With SevenNet-0 (machine-learned potential), we obtain for Sc₂Rh₄Ni₂BC (P4/mmm) (2/2 SL) a mean atomic volume of 13.4 Å³/atom.
Calculations on LaPd2SbAs (P4/nmm) with PET-OMat-S (machine-learned potential) yield a mean atomic volume of 21.6 Å³/atom.
Calculations on Cu₃Ag₃In₂ (R3̄m) (2/2 SL) with MACE-MPA-0 (machine-learned potential) yield a mean atomic volume of 16.8 Å³/atom.
Calculations on Er₂BiSe (R3̄m) with r2SCAN meta-GGA (remark: doubtful: the cells may be in different spin or electronic states, so their differences needn't come from the stated change) yield a mean atomic volume of 28.1 Å³/atom.